First-principles data

Formula	System	Method	Remark	Result
amorphous InGaZnO4	O atom (neighbours Ga at 1.94 Å (which has 5 O), In at 2.28 Å (6 O), In at 2.33 Å (5 O), Zn at 2.34 Å (5 O), In at 2.43 Å (6 O)), defect-free, quenched sample 6, 1 eV broadening, energy scale calibrated to ZnO's measured peak	r2SCAN with half a core hole	such values missed their lab check; a learned potential made the glass	onset of the O K-edge absorption (where the cross-section reaches 0.25 Mb) 531.65 eV; centroid of the O K-edge absorption (over 528 to 548 eV) 538.23 eV; peak energy of the O K-edge absorption (1st of 3 peaks) 533.4 eV; peak energy of the O K-edge absorption (2nd of 3 peaks) 534.9 eV; peak energy of the O K-edge absorption (3rd of 3 peaks) 537.8 eV
non-crystalline Ga-Zn oxide of metal composition Ga:Zn = 1:2	21 O atoms (those within 4 Å of the defect) at an O vacancy holding one H (charge -1; as H on metal; the missing O was bonded to 4 Zn; nearest metals Zn at 1.6 Å, Zn at 1.8 Å, Zn at 1.9 Å, Zn at 2.1 Å and Zn at 2.9 Å)	DFT (r2SCAN)	not checked against measurements; a learned potential made the glass; it may ionize in a larger cell; metals trap two of the electrons, and in HSE06 such forms are almost never as stable as charge +1; without the cell's charged background, about 0.2 eV higher per unit of positive charge	mean initial-state O 1s binding-energy shift (relative to the same atoms without the defect) -0.14 eV
α-quartz silica	N_{O}–Sn_{Si} center, defect charge 0, C1 point symmetry	HSE06 at r2SCAN's lattice	-	bond length N-Si (at the defect) 1.714 Å
bare monoclinic ZrO2(-111)	ordered monolayer of the phosphonic acid C2H7O3P (R-PO(OH)2 → RPO3H* + H*, R = ethyl, H* on a surface anion), 4.51 molecules per nm², 2 per cell	BEEF-vdW on rev-vdW-DF2 geometries	this kind of calculation missed its lab check; such changes were mostly too negative; a proton has passed between the heads, so the equation gives their average form	change in work function on coating (the step in the vacuum level, with no band bending) -1.03 eV
amorphous Al₂O₃ with a surface OH density of 7.2 nm⁻²	O atom (in CO2; bonded to C, and to Al of the surface) of reacted CO2 (turned into CHO3 (with OH from the slab, on Al)), coverage 0.90 × 10¹⁴ cm⁻²	PBEsol ΔSCF on r2SCAN+rVV10 geometries	one small patch, and a learned potential made the glass; the surface is metastable, as it has a lower form; other products may be lower	core-level O 1s binding energy (from the vacuum level of the adsorbate-free surface, calibrated to one measured line) 537.73 eV; core-level O 1s binding-energy shift (relative to the substrate's own line) 1.69 eV
aqueous cleavage of the Si-O bond of SiH-O at a corner of the cage Si4O6, whose other corners bear H (a cluster model of hydrogen silsesquioxane) by F⁻	3 additional explicit H₂O, etchant at 1 mol L⁻¹, associative reaction path	PBE0-D3(BJ)/SMD//B3LYP-D4	this method missed its lab check; rough, as its top isn't a saddle	Gibbs energy barrier at 25 °C (largest rise from the reactants or any minimum reached first) 40.6 kJ/mol; log10 of the Eyring rate per bond in s⁻¹ (25 °C, 1 mol/L of etchant) 5.7
baddeleyite-type hafnium oxide	V_{O}–V_{O} center, charge +1, spin 1/2, on the O site with 4 Hf at a mean 2.20 Å and the O site with 3 Hf at a mean 2.08 Å, about C1 symmetry, nucleus: Hf with 6 O at 2.03 to 2.22 Å, with the most spin	PBEsol on HSE06 geometries	hardly checked against measurements for such a metal; the orbital term is left out, and may be large; the isotropic part lacks core polarization	isotropic ¹⁷⁷Hf hyperfine coupling a 119 MHz; axial ¹⁷⁷Hf hyperfine coupling b (A∥ = a + 2b) 10.8 MHz
reaction Ru(acac)(CO)2* → Ru(acac)(CO)* + CO* on Ru(10-15)	acac: acetylacetonate	RPBE//rev-vdW-DF2	this method puts whole depositions too far uphill	reaction energy (each species adsorbed separately) -0.28 eV
rearranged clean β-Ga₂O₃(010) + 10.2 adsorbed HBr per nm²	in-plane supercell area: 1.37 nm2	r2SCAN+rVV10	a rebuilt layer, which a real surface needn't reach	mean Bader charge (added H bonded to 1 O) 0.61 e; mean H-O bond length (added H bonded to 1 O) 0.983 Å
dissociation of adsorbed HI into adsorbed H and I on Mo(321)	-	harmonic transition-state theory on rev-vdW-DF2	this method missed its lab check on barriers; the saddle is mainly another motion than the bond's breaking	log10 of the forward rate constant in s⁻¹ (200 °C) 11.1; log10 of the forward rate constant in s⁻¹ (300 °C) 11.3; log10 of the forward rate constant in s⁻¹ (400 °C) 11.4; log10 of the backward rate constant in s⁻¹ (300 °C, per site at unit coverages) -9.9; log10 of the reaction probability per collision from the gas (300 °C) 0.0
AlN(0001), with NH2 on three in four of the top Al atoms and NH3 on the rest	MoOF4 adsorbed, 1.00 nm² cell	ωB97M-V//r2SCAN+rVV10	not checked against measurements; includes a surface proton's move; the polar slab has an unscreened field	molecular adsorption energy (negative if bound) -0.94 eV
the reaction PH3* → PH2* + H* on Co/Si-terminated CoSi(100)	-	optB88-vdW//rev-vdW-DF2	the same calculation in rev-vdW-DF2 missed its lab check; the saddle is mainly another motion than the bond's breaking	activation barrier from the adsorbed reactant 0.88 eV; energy of the transition state relative to the gas-phase reactant -0.76 eV